Q: What does optB88-vdW//PBE0-D3(BJ) give for the gas-phase reaction AlH(CH3)2 → Al(CH2)(CH3) + H2 (remark: not checked against measurements)?
A: The enthalpy of reaction at 298 K is 251.3 kJ/mol.

Q: What does HSE give for an O vacancy near the interface of nitrided SiO2 on the polar faces of 4H-SiC (5.5 Å into the amorphous SiO2 from interface 1, the Si face, (0001), of 4H-SiC against nitrided SiO2, at a site bonded to 2 Si) (remark: one site in one model)?
A: The total spin magnetisation in charge state 0 is 0.00 μ_B and the shortest Si–Si internuclear distance across the vacancy with defect charge q = 0 is 2.53 angstrom.

Q: What does PBE0-D3(BJ)//ωB97X-D3(BJ) give for gaseous MoCpBr2⁻ (triplet, anion of: dibromo(cyclopentadienyl)molybdenum)?
A: The quintet–triplet electronic energy gap (EQ − ET) is 0.18 eV.

Task: estimate the LDA on r2SCAN+rVV10 geometries result for a free-standing (101) film of 6 cation layers cut from polar orthorhombic (Pmn21) HfO2 (indexed on a 3.4 × 5.1 × 3.8 Å cell, bare, faces named by its polarization as cut) (remark: not checked against measurements).
Answer: energy of the parent bulk crystal relative to the bulk monoclinic (P21/c) phase 101.0 meV per cation

Task: estimate the rev-vdW-DF2 result for the reaction TiF2* → TiF* + F* on Si-terminated C49-TiSi2(021) (axes a < c < b) (remark: this method puts whole depositions too far uphill; the surface itself rearranges).
Answer: reaction energy relative to isolated adsorbed species, without coadsorbate interactions -0.01 eV

Task: estimate the r²SCAN result for W migration by the vacancy mechanism in Os (P63/mmc) (on Os's site, paired with a vacancy of Os).
Answer: Q_Bader(W), lowest-energy state 1.07 e, m_W, lowest-energy state 0.0 μ_B, ground-state relaxation volume -2.4 Å³ and shortest W–Os interatomic distance in the most stable configuration 2.67 angstrom

Q: What does r²SCAN give for a Zn atom (neighbours O at 1.96, 2.01, 2.04 and 2.21 Å; H at 1.66 Å; nearest metal Ga at 2.91 Å; 1.66 Å from the defect) at interstitial H (charge 0; as H on metal; nearest metals Zn at 1.7 Å, Ga at 2.4 Å, In at 2.7 Å, Zn at 2.8 Å and Ga at 2.9 Å) in amorphous InGaZnO4 (remark: a learned potential made the glass; the structure isn't a minimum in HSE06; the isotropic part lacks core polarization; this form is never the stable one in HSE06)?
A: The isotropic value of the ⁶⁷Zn hyperfine A tensor is 11.3 MHz, the ⁶⁷Zn HFC tensor principal value of least magnitude is -10.4 MHz, the ⁶⁷Zn hyperfine tensor eigenvalue of second-largest magnitude is 13.8 MHz and the largest-magnitude principal component of the zinc-67 hyperfine interaction is 30.4 MHz.

Q: What does transition-state theory on ωB97M-V//r2SCAN+rVV10 give for the reaction O-H* + Ru(cymene)(chd) → O-Ru(cymene)(chd·H)* (Ru(cymene)(chd) = (1,3-cyclohexadiene)(p-cymene)ruthenium) at a full inhibitor layer of (dimethylamino)trimethylsilane (bound by SiMe3(NMe2) + H* → SiC3H9* + C2H7N; 0.7 per nm²) on amorphous SiO2 with a methylated surface, used as a model of SiOCH, having 2.8 Si-CH3 and 1.4 OH per square nanometer (lateral cell area 1.45 nm², under 10 Pa of gas) (remark: not checked against measurements; from a constrained structure, not a true saddle; one patch of a glass that a learned potential made; the slab may have a lower form; with estimated vibrations)?
A: The Arrhenius parameter Ea for the rate constant from the adsorbed state at 250 °C is 1.77 eV, the log10 k_fwd (k_fwd in s⁻¹, adsorbed reactant) at 250 °C is -5.2, the log10 of the back-reaction rate constant in s⁻¹ at 250 °C is -0.2 and the log10(forward TOF / s⁻¹) at 250 °C, without the back reaction is -12.0.

Q: What does HSE give for a nitrogen–boron divacancy (Vac_N–Vac_B) in c-boron nitride (charge -1, spin 1/2, about Cs symmetry, nucleus: N with 3 B at 1.51 to 1.52 Å, with the most spin)?
A: The nitrogen-14 hyperfine interaction tensor eigenvalue closest to zero is 23.2 MHz, the intermediate-magnitude principal value of the ¹⁴N hyperfine tensor is 23.3 MHz, the A(¹⁴N) principal value (largest in magnitude) is 124 MHz and the core-polarization contribution to the ¹⁴N isotropic hyperfine coupling constant is -33.2 MHz.

Task: estimate the r²SCAN result for Te on O's site in monoclinic ZrO2 (P21/c) (on the O site with 4 Zr neighbours at a mean 2.21 Å, net spin 1 μB at charge +3 and 0 μB at charge +2, in a metastable form at charge +2) (remark: it has rearranged away from the named sites; one charge is never the lowest (negative U); the host also self-traps holes; such energies were too low in their lab check).
Answer: classical (Franck-Condon) emission energy for radiative hole capture at charge +2 0.69 eV and vertical absorption energy for exciting a valence band electron to the defect at charge +3 2.94 eV

Task: estimate the rev-vdW-DF2 result for an antiparallel SnSe2 bilayer at the midpoint of the sliding path from AbC AcB to AbC BaC (under -4% biaxial strain, stacking listed bottom to top, anions in uppercase) (remark: not checked against measurements; sensitive to the choice of valence shells).
Answer: energy referenced to the AbC AcB stacking order 18.31 meV per unit cell and interlayer separation measured between the facing planes of atoms 3.163 angstrom

Task: estimate the rev-vdW-DF2 result for H adatom on Hf/N-terminated HfN(100) (remark: the program warned about an electronic state).
Answer: q_Bader(ads) -0.60 e, adsorption-induced work function shift Δφ for a surface area of 1.03 nm² per adsorbate 0.42 eV and harmonic ν_max of the adsorbate 1489 1/cm